crystal	symmetry	method	atomic volume [Å^3/atom]
ordered Mg0.2Zn0.8Se0.8Te0.1S0.1	C2	r2SCAN meta-GGA	24
RhNiCu2	C2/m	SevenNet-l3i5 (machine-learned potential)	12
PrAl2Si2	P-3m1	PET-OMat-S (machine-learned potential)	21
Pd2AgSb	Fm-3m	r2SCAN+SOC	17
In4PN3	P63mc	DFT (PBEsol)	18
MgTi2Ga2	P4/mbm	SevenNet-0 (machine-learned potential)	17
SnPb3O8	Pm	MACE-MPA-0 (machine-learned potential)	14
WReS2Se2	Cm	rev-vdW-DF2	19